[DFT-r2SCAN] a-GaZnO (Ga:Zn = 1:2), O atom (bonded to 1 Ga and 3 Zn; 3.16 Å from the defect) at an O vacancy (charge +2; the missing O was bonded to 1 Ga and 2 Zn; nearest metals Zn at 2.3 Å, Zn at 2.6 Å, Ga at 2.9 Å, Zn at 3.1 Å and Zn at 3.1 Å) (remark: such values missed their lab check; a learned potential made the glass): ¹⁷O NMR quadrupolar coupling parameter C_Q = -3.35 MHz, asymmetry parameter of the nuclear quadrupole interaction = 0.63
[DFT-r2SCAN] a-In–Ga–Zn–O with cation ratio In:Ga:Zn = 1:4:1, O atom (bonded to 1 In and 2 Ga; 2.91 Å from the defect) at an O vacancy (charge +2; the missing O was bonded to 1 Ga and 2 Zn; nearest metals Ga at 2.2 Å, Zn at 2.4 Å, Zn at 2.6 Å, Ga at 3.2 Å and Ga at 3.5 Å) (remark: such values missed their lab check; a learned potential made the glass; includes a lasting rearrangement of the glass): ¹⁷O NMR quadrupolar coupling parameter C_Q = 5.04 MHz, asymmetry parameter of the nuclear quadrupole interaction = 0.60
[DFT-r2SCAN] amorphous InGaZnO4 of low density (5.24 g/cm³), O atom (bonded to 1 In and 2 Ga; 2.92 Å from the defect) at an O vacancy with one H 2.1 Å away (charge -1; as H on metal; the missing O was bonded to 2 Ga and 1 Zn; the metals nearest to the vacant site are Ga at 1.4 Å, Ga at 1.4 Å, Zn at 1.9 Å, Ga at 3.8 Å and In at 3.8 Å) (remark: such values missed their lab check; a learned potential made the glass; metals trap two of the electrons, and in HSE06 such forms are almost never as stable as charge +1): ¹⁷O NMR quadrupolar coupling parameter C_Q = 5.85 MHz, asymmetry parameter of the nuclear quadrupole interaction = 0.57
[DFT-r2SCAN] a-GaZnO (Ga:Zn = 2:1), O atom (bonded to 2 Ga and 1 Zn; 3.09 Å from the defect) at an O vacancy (charge 0; the missing O was bonded to 2 Ga and 1 Zn; nearest metals Ga at 1.4 Å, Ga at 1.7 Å, Zn at 2.3 Å, Ga at 3.1 Å and Ga at 3.1 Å) (remark: such values missed their lab check; a learned potential made the glass): ¹⁷O NMR quadrupolar coupling parameter C_Q = 5.36 MHz, asymmetry parameter of the nuclear quadrupole interaction = 0.47
[HSE06 on r²SCAN geometries] a-In–Ga–Zn–O with cation ratio In:Ga:Zn = 1:3:2, O atom (bonded to 1 In and 2 Ga; 3.54 Å from the defect) at interstitial H (charge -1; as a hydroxyl; nearest metals Ga at 2.3 Å, Zn at 2.4 Å, Zn at 2.7 Å, In at 2.8 Å and Ga at 2.8 Å) (remark: such values missed their lab check; a learned potential made the glass; metals trap two of the electrons, and in HSE06 such forms are almost never as stable as charge +1; includes a lasting rearrangement of the glass): ¹⁷O NMR quadrupolar coupling parameter C_Q = 4.60 MHz
[HSE06 on r²SCAN geometries] a-In–Ga–Zn–O with cation ratio In:Ga:Zn = 4:1:1, O atom (bonded to 4 In; 2.97 Å from the defect) at interstitial H (charge -1; as a hydroxyl; nearest metals In at 2.6 Å, In at 2.7 Å, In at 2.7 Å, In at 3.0 Å and In at 3.1 Å) (remark: such values missed their lab check; a learned potential made the glass; it may ionize in a larger cell; metals trap two of the electrons, and in HSE06 such forms are almost never as stable as charge +1): ¹⁷O NMR quadrupolar coupling parameter C_Q = -2.09 MHz
[LAK on r²SCAN geometries] a-In–Ga–Zn–O with cation ratio In:Ga:Zn = 2:1:1, O atom (bonded to 1 In, 1 Ga and 2 Zn; 3.26 Å from the defect) at an O vacancy with one H 2.6 Å away (charge -1; as H on metal; the missing O was bonded to 2 In and 2 Zn; the metals nearest to the vacant site are Zn at 1.6 Å, In at 1.9 Å, In at 2.1 Å, Zn at 2.5 Å and Zn at 3.5 Å) (remark: such values missed their lab check; a learned potential made the glass; metals trap two of the electrons, and in HSE06 such forms are almost never as stable as charge +1): ¹⁷O NMR quadrupolar coupling parameter C_Q = -1.35 MHz
[DFT-r2SCAN] a-InGaO (In:Ga = 1:5), O atom (bonded to 1 In and 2 Ga; 4.00 Å from the defect) at an O vacancy (charge 0; the missing O was bonded to 3 Ga; nearest metals Ga at 1.4 Å, Ga at 1.7 Å, Ga at 2.1 Å, Ga at 3.1 Å and Ga at 3.6 Å) (remark: such values missed their lab check; a learned potential made the glass): ¹⁷O NMR quadrupolar coupling parameter C_Q = 4.75 MHz, asymmetry parameter of the nuclear quadrupole interaction = 0.34
[LAK on r²SCAN geometries] a-GaZnO (Ga:Zn = 1:1), O atom (bonded to 3 Ga at 1.88 to 1.97 Å), undefected host, quenched structure no. 8 (remark: such values missed their lab check; a learned potential made the glass): ¹⁷O NMR quadrupolar coupling parameter C_Q = 5.95 MHz
[HSE06 on r²SCAN geometries] amorphous In-Ga-Zn oxide (In:Ga:Zn = 3:1:2), O atom (bonded to 3 In and 1 Ga; 2.42 Å from the defect) at an O vacancy holding two H (charge 0; as two H on metals; the missing O was bonded to 1 In and 2 Zn; nearest metals Zn at 2.0 Å, In at 2.0 Å, Zn at 2.3 Å, In at 3.2 Å and Ga at 3.5 Å) (remark: such values missed their lab check; a learned potential made the glass): ¹⁷O NMR quadrupolar coupling parameter C_Q = -3.64 MHz
[LAK on r²SCAN geometries] Ga₂O₃ in the amorphous state, O atom (bonded to 4 Ga; to 3 Ga without the defect; 3.30 Å from the defect) at interstitial H (charge +1; as a hydroxyl; nearest metals Ga at 2.3 Å, Ga at 2.6 Å, Ga at 2.7 Å, Ga at 2.7 Å and Ga at 2.9 Å) (remark: such values missed their lab check; a learned potential made the glass): ¹⁷O NMR quadrupolar coupling parameter C_Q = -2.94 MHz
[LAK on r²SCAN geometries] a-GaZnO (Ga:Zn = 5:1), O atom (bonded to 2 Ga and 1 Zn at 1.83 to 1.92 Å), undefected host, quenched structure no. 7 (remark: such values missed their lab check; a learned potential made the glass): ¹⁷O NMR quadrupolar coupling parameter C_Q = 6.35 MHz